We ran r²SCAN+rVV10 on Pb2Bi2Po2S3 (P-3m1) and found that its volume is 30.0 Å³/atom. When RbHCl2 (I4/mcm) is calculated with hybrid DFT (HSE06), the computed band gap is 6.88 eV. We ran hybrid DFT (HSE06) on GdBrF2 (R-3m) and found that its computed least direct gap is 6.10 eV and its computed band gap with spin-orbit coupling is 5.74 eV. When Mn_i in α′-Ga2S3 (Cc) is calculated with DFT (r2SCAN), the volume that one added Mn atom takes up is 20.7 Å³ and the change of the cell's net moment with one Mn atom added is 3.33 μB.